Computed values

diamond cubic Si (Fd-3m), B on Si's site next to Sn on Si's site, charge -1, C3v symmetry by r2SCAN → mean B–Si distance over 3 neighbors of the defect B atom in a 64-site cell with one k-point 2.060 Å, net integrated spin magnetization 0 μB